Computed values

- amorphous indium zinc oxide with an atomic In:Zn ratio of 5:1, O atom (bonded to 4 In at 2.18 to 2.26 Å), pristine, quenched model 1: r2SCAN meta-GGA (remark: such values missed their lab check; a learned potential made the glass) ¹⁷O quadrupole coupling constant (C_Q) 1.54 MHz, EFG asymmetry parameter η 0.45
- single Zn atom adsorbed on Ta(110): DFT (PBEsol) (remark: the same calculation in r2SCAN+rVV10 missed its lab check on metal adatoms) E_ads (vs. isolated atom, negative = bound) -1.841 eV
- clean RuAl(110) surface, F atom (bonded to Si; one of 2 alike) of intact adsorbed SiF2, surface coverage 1.00 nm⁻²: RPBE ΔSCF on r²SCAN+rVV10 geometries (remark: not checked against measurements) F 1s CLS vs. Si-bonded F in gas-phase SiF2 (WF of the adsorbate-free surface added) -3.57 eV
- bare C54-phase TiSi2(001), surface Si atom (bonded to 4 Ti, and to Ta of the adsorbate; 0.1 Å above the adsorbate-free surface's top heavy atom) beside reacted Ta(NMe2)5 (split into C8H24N4Ta (on Si and Ti) and C2H6N (on Ti)), surface coverage 0.64 nm⁻²: r²SCAN ΔSCF on r²SCAN+rVV10 geometries (remark: its lab check passed, but had no case like this; the thin slab distorts; the surface is metastable, as it has a lower form; other products may be lower) Si 2p3/2 binding energy (referenced to the Fermi level, calibrated to one measured line) 99.05 eV, Si 2p3/2 CLS relative to the substrate component 0.08 eV, Si 2p3/2 CLS in the initial-state approximation, relative to the substrate peak 0.15 eV, final-state contribution to the Si 2p3/2 core-level shift relative to the substrate peak -0.07 eV
- W(110) (clean surface), SiH2I2 adsorbed on a full inhibitor layer of butanethiol (bound by BuSH → C4H9* + S* + ½ H2; 2.7 per nm²), 10 Pa gas pressure, 1.48 nm² cell: transition-state theory on r²SCAN+rVV10 (remark: not checked against measurements; with estimated vibrations) log10(equilibrium coverage) of the molecularly adsorbed species at 400 °C, as a fraction of sites and with reactions neglected -9.5
- hydroxyl-covered monoclinic HfO2(-111) with OH densities of 2.3 nm⁻² (terminal) and 2.3 nm⁻² (bridging), C atom (in C5H13O2Si; bonded to 2 H, C and Si) of the adsorbed product of the step O-H* + Si(nPr)(OMe)3 → O-Si(nPr)(OMe)2* + MeOH, surface coverage 0.76 nm⁻²: HSE06 ΔSCF on r²SCAN+rVV10 geometries (remark: its lab check passed, but had no case like this; the product may have lower forms) C 1s BE (vs. E_vac of the adsorbate-free surface, one-point calibration to experiment) 288.86 eV
- amorphous gallium zinc oxide with an atomic Ga:Zn ratio of 1:2, Zn atom (with a share of the trapped electrons; neighbours O at 1.94, 2.03 and 2.07 Å; nearest metal Zn at 2.59 Å; 4.35 Å from the defect) at interstitial H (charge -1; as a hydroxyl; nearest metals Zn at 2.3 Å, Zn at 2.4 Å, Ga at 2.6 Å, Ga at 2.6 Å and Ga at 2.9 Å): r²SCAN ΔSCF (remark: not checked against measurements; a learned potential made the glass; metals trap two of the electrons, and in HSE06 such forms are almost never as stable as charge +1; without the cell's charged background, about 0.2 eV higher per unit of positive charge) EB(Zn 2p) − ⟨EB(Zn 2p, defect-free film)⟩ -0.03 eV
- Si(100)-(2×1)-H with singly H-terminated dimer atoms, reaction Si-H* + AlMe2(OiPr) → Si-AlMe(OiPr)* + CH4 (ligand exchange on a hydrogen-ended surface), 1.18 nm² surface cell: ωB97M-V//r²SCAN+rVV10 with a CCSD(T) cluster correction (remark: not checked against measurements) Ea from the adsorbed state 1.44 eV, apparent activation energy (TS relative to the separated reactants) 0.83 eV, activation energy of the reverse reaction starting from the adsorbed products 1.89 eV, overall barrier height, largest energy difference between any state and a later, higher one, counting desorption 1.44 eV